DFT results

Task: estimate the r2SCAN+rVV10 result for Si(100)-(2×1) with one OH and one H on each dimer (OH all on the same side of the row) and adsorbed Br₂ (coverage 0.85 × 10¹⁴ cm⁻², molecular state) (remark: at best metastable, as a reacted form is lower in r2SCAN+rVV10).
Answer: shortest bond from adsorbate Br to surface O 2.54 Å, shortest hydrogen bond (O-H···Br, from the surface's H to the acceptor) 2.50 Å and largest change in Br-Br bond length on adsorption 0.048 Å

Task: estimate the r2SCAN+rVV10 result for atomic Br adsorbed on hydroxylated anatase TiO2(001), with 4.7 terminal OH per nm² (surface coverage 0.78 /nm²) (remark: the real surface's reconstruction is left out).
Answer: shortest bond from adsorbate Br to surface O 2.50 Å and shortest hydrogen bond (O-H···Br, from the surface's H to the acceptor) 2.29 Å

Q: What does r2SCAN+rVV10 give for α-cristobalite SiO₂(101) (4.9 single silanols per nm²) with adsorbed BrF₃ (coverage 0.61 × 10¹⁴ cm⁻², molecular state)?
A: The shortest bond from adsorbate Br to surface O is 2.37 Å, the shortest hydrogen bond (O-H···F, from the surface's H to the acceptor) is 1.77 Å and the largest change in Br-F bond length on adsorption is 0.125 Å.